DFT results

With DFT-PBEsol, we obtain for CuNiCo in P3m1, #156 a volume of 10.7 Å³ per atom.